At the DFT-PBEsol level, NiCu2Si [I-4m2] (remark: without LO-TO splitting) shows a highest-frequency Γ mode without LO–TO splitting of 294 cm-1. At the DFT-PBEsol level, TiNb$_{5}$ [Cmmm] (remark: without LO-TO splitting) shows a highest-frequency Γ mode without LO–TO splitting of 222 cm-1. At the EAM (force field) level, Ta$_{4}$W$_{3}$Mo$_{4}$ [C2/m] (remark: without LO-TO splitting) shows a highest-frequency Γ mode without LO–TO splitting of 242 cm-1. According to PET-OMat-S (machine-learned potential), Ga$_{2}$SiSe [I-42d] (remark: without LO-TO splitting) has a highest-frequency Γ mode without LO–TO splitting of 392 cm-1. According to DFT-PBEsol, NaBTiO$_{4}$ [I-4] (remark: without LO-TO splitting) has a highest-frequency Γ mode without LO–TO splitting of 963 cm-1. At the SevenNet-0 (machine-learned potential) level, Ti$_{2}$MnFe [P4/mmm] (remark: without LO-TO splitting) shows a highest-frequency Γ mode without LO–TO splitting of 288 cm-1. At the DFT-PBEsol level, Cs$_{4}$RuO$_{4}$ [C2/m] (remark: without LO-TO splitting) shows a highest-frequency Γ mode without LO–TO splitting of 678 cm-1. At the DFT-PBEsol level, La$_{2}$Mn$_{2}$CGe$_{2}$ [C2/m] (remark: without LO-TO splitting) shows a highest-frequency Γ mode without LO–TO splitting of 780 cm-1. According to PET-OMat-S+D3(BJ) (machine-learned potential), Cd$_{3}$Zn$_{2}$S$_{3}$Te$_{2}$ [I-4m2] (remark: without LO-TO splitting) has a highest-frequency Γ mode without LO–TO splitting of 281 cm-1. At the DFT-PBEsol level, AuInTe$_{2}$ [P2$_{1}$] (remark: without LO-TO splitting) shows a highest-frequency Γ mode without LO–TO splitting of 175 cm-1. According to PET-OMAD-S (machine-learned potential), AuCuSn$_{2}$ [P-3m1] (remark: without LO-TO splitting) has a highest-frequency Γ mode without LO–TO splitting of 235 cm-1. At the PET-MAD-S 1.6 (machine-learned potential) level, Rb2NaRhBr6 [P-3m1] (remark: without LO-TO splitting) shows a highest-frequency Γ mode without LO–TO splitting of 245 cm-1.